| Crystal | Case | Method | Remark | Result |
|---|---|---|---|---|
| H/Ge(111) at a coverage of one H on every top-layer Ge atom | etch step (*Ge)SiBr3 + H2O(g) → *GeH + SiBr3(OH)(g) (H2O breaking the last Si-Ge back bond), simulation box with 1.25 nm² in-plane area | r2SCAN+rVV10 | - | ΔZPE‡ (relative to the adsorbed state) -0.02 eV; zero-point vibrational energy (ZPVE) contribution to the transition state energy relative to isolated reactants 0.01 eV; ZPE correction to the reactant adsorption energy 0.03 eV; ZPVE term in ΔE_r (sep. reactants → sep. products) -0.02 eV |
| chlorinated α-Al₂O₃(0001) with terminal Cl at 5.1 nm⁻² and bridging OH at 5.1 nm⁻² | reaction O-H* + Ta(NMe2)5 → O-Ta(NMe2)4* + HNMe2 (first ligand exchange), slab model with a 1.37 nm² lateral cell | r2SCAN+rVV10 | - | ΔZPE of the activation barrier (from an intermediate) -0.06 eV; zero-point vibrational energy (ZPVE) correction to the TS energy, relative to the separated reactants -0.01 eV; zero-point energy correction to the adsorption energy before reaction 0.00 eV |
| amorphous SiO₂ surface with OSiMe3 and OH coverages of 2.1 and 2.1 nm⁻², respectively | etch step (*O)3Si(OH) + HF(g) + HF(g) → (*O)3SiF + HF(g) + H2O(g) (HF replacing OH, with a second HF as the proton's relay), scission of the 1.62 Å bond at the Si with starting Si-O bonds of 1.60, 1.61, 1.62 and 1.65 Å, in-plane cell area 1.45 nm² | r2SCAN+rVV10 | one patch of a glass that a learned potential made; one site of one small amorphous model | ΔZPE‡ (relative to the adsorbed state) 0.02 eV; zero-point vibrational energy (ZPVE) contribution to the transition state energy relative to isolated reactants 0.19 eV; E_coads(with ZPE) − E_coads(without ZPE) for both molecules before reaction 0.17 eV; ZPVE term in ΔE_r (sep. reactants → sep. products) 0.01 eV |
| Si(111)(2×2) surface reconstructed with adatoms and rest atoms, no adsorbates | etch step CH3Cl(g) → CH3 (on 1 Si) + Cl (on 1 Si) (CH3Cl breaking its C-Cl bond), periodic surface cell, 1.54 nm² in area | r2SCAN+rVV10 | - | zero-point energy correction to the activation barrier, relative to the adsorbed state -0.02 eV; ZPE correction to E_TS (referenced to separated reactants) 0.00 eV; zero-point correction to the adsorption energy before reaction 0.02 eV; zero-point energy correction to the reaction energy, from separated reactants to product 0.01 eV |
| a-Si₃N₄ with 4.3 NH₂/nm² and 4.3 NH/nm² | etch step (*N)2(*NH)SiF + HCl(g) → (*N)(*NH)SiClF + *NH (HCl breaking the Si-N back bond (to *N)), cleavage of the 1.78 Å bond of the Si initially coordinated by F at 1.61 Å and N at 1.70, 1.78 and 1.82 Å, cell area 1.16 nm² | r2SCAN+rVV10 | a proton is already shared or passed in the adsorbed state; one patch of a glass that a learned potential made; one site of one small amorphous model; the saddle covers only part of the step; the surface is metastable, as it has a lower form | ΔZPE‡ (relative to the adsorbed state) -0.03 eV |